cubic SrMgAgBi (F4̄3m) by vdW-DF3-opt1 (remark: doubtful) → DOS within ~0.2 eV of EF 0.128 states/eV per atom